First-principles data

- MnBi (P63/mmc), (10-10) surface, 7.5 Å film: WC workfunction 4.36 eV
- α-Ta2C (P-3m1), (10-10) surface, 8.1 Å film: PBE workfunction 3.72 eV